First-principles data

1. bare (100) face of MgO, surface Mg atom (bonded to 5 O, and to F of the adsorbate; 2.2 Å below the adsorbate-free surface's top heavy atom) beside reacted CF2 (split into CO (with O from the slab, on Mg) and 2 × F (on Mg)), adsorbed at an areal density of 0.71/nm²: HSE06 ΔSCF on r2SCAN+rVV10 geometries (remark: its lab check passed, but had no case like this; its calibration, in a metal, may not carry over; other products may be lower) Mg 2p3/2 XPS binding energy referred to the vacuum level of the surface before adsorption and calibrated to a single measured peak 53.48 eV